Compound; Symmetry; System; Method; Remark; Result
ordered Ga0.75Al0.25P0.25As0.75; Amm2, #38; -; PET-OMat-S (machine-learned potential); -; lowest optical phonon at the zone centre (negative if imaginary) 57.92 cm⁻¹
SrLaAu2Ga2; P-3m1, #164; -; LDA+U; -; density of states within about 0.2 eV of the Fermi level 0.829 states/eV per atom
BaTa2O6; P-31m, #162; -0.8% biaxial strain in the (0001) plane; BLYP; -; volume 16 Å³ per atom
BaSnN2; I-42d, #122; -; r2SCAN meta-GGA; -; lowest optical phonon at the zone centre (negative if imaginary) 98.08 cm⁻¹
ordered Zn0.4Cd0.6S0.6Se0.4; R3m, #160; -; r2SCAN+D4; -; calculated smallest direct gap 1.047 eV
Ge3Si11; R3m, #160; +1.6% uniaxial strain along [1-100]; PET-OMat-S (machine-learned potential); without LO-TO splitting; highest zone-center phonon frequency 488 cm⁻¹
cubic Laves phase TiCo2; -; +2% biaxial strain in the (110) plane; PET-MAD-S 1.6 (machine-learned potential); -; "energy relative to the unstrained cell 10.11 meV/atom; mean in-plane stress, positive in tension 6.582 GPa"
InB3P2Sb2; P-4m2, #115; -; PET-OMat-S (machine-learned potential); -; lowest optical phonon at the zone centre (negative if imaginary) 76.79 cm⁻¹
ZrTaIr6; P4/mmm, #123; -; PET-MAD-S 1.6 (machine-learned potential); -; "shear modulus (Hill average) 183.2 GPa; Young's modulus (Hill average) 442.3 GPa; elastic constant C11 511.0 GPa; elastic constant C12 83.81 GPa; elastic constant C13 157.5 GPa; elastic constant C33 445.8 GPa"
Al7P2Sb5; R3m, #160; -; PET-MAD-S 1.6+D3(BJ) (machine-learned potential); -; "lowest optical phonon at the zone centre (negative if imaginary) 32.74 cm⁻¹; mean lattice thermal conductivity at 300 K 22.05 W/(m K); lattice thermal conductivity across the c axis at 300 K 24.10 W/(m K); lattice thermal conductivity along the c axis at 300 K 17.96 W/(m K); mean lattice thermal conductivity at 300 K with a single isotope of each element 22.34 W/(m K)"
CdMg5S4Te2; P3m1, #156; -; r2SCAN meta-GGA; -; lowest optical phonon at the zone centre (negative if imaginary) 27.37 cm⁻¹
YSc2InN4; I-4m2; -; optB88-vdW; doubtful: it includes the strain energy of another functional's geometry; formation energy -1.7 eV per atom
TiNbV2N4; P3m1, #156; -; DFT (PBEsol); -; "elastic constant C33 628.5 GPa; elastic constant C44 112.9 GPa; Poisson's ratio (Hill average) 0.363"
GaAl5P5As; Cm, #8; -; PET-OMat-S (machine-learned potential); -; bulk modulus 79 GPa
In3AlP3Bi; R3m, #160; -; r2SCAN meta-GGA; -; calculated smallest direct gap 0.328 eV
ZrSn2S5Se; P3m1, #156; -0.8% biaxial strain in the (0001) plane; sX-LDA; -; volume 23 Å³ per atom
La2RhNi2; Immm; -; PET-OMat-S (machine-learned potential); -; lowest optical phonon at the zone centre (negative if imaginary) 75.26 cm⁻¹
Fe2Ni2Al; R-3m; -; PET-OMat-S (machine-learned potential); -; lowest optical phonon at the zone centre (negative if imaginary) 173.2 cm⁻¹
ZnAs2Te; R3m, #160; -; r2SCAN+D3(BJ); -; formation energy -0.1 eV per atom
ZnCdSn2O6; R3; -; r2SCANh; -; calculated band gap 2.5 eV
MnNi2Ga; Fm-3m, #225; -; N12; without LO-TO splitting; highest zone-center phonon frequency 244 cm⁻¹
Ca6ZrSe8; Fm-3m, #225; -; DFT (PBEsol); -; calculated band gap 1.5 eV
CaCd2ZnTe4; R3m, #160; -; r2SCAN meta-GGA; -; volume 35 Å³ per atom
CdHg2In3Sb3S3; Cm, #8; -; HSE06 hybrid DFT; doubtful: the k-mesh, or the interpolation on it, may be too coarse; hole mass (harmonic mean over directions) 0.114 m_e